Simulation summary

## TaMoAuAl5 in Pmm2
AM05 results
density of states within about 0.2 eV of the Fermi level: 0.307 states/eV per atom

## AlB3N2P2 in Pmm2
hybrid DFT (HSE06) results
density of states within about 0.2 eV of the Fermi level: 0.104 states/eV per atom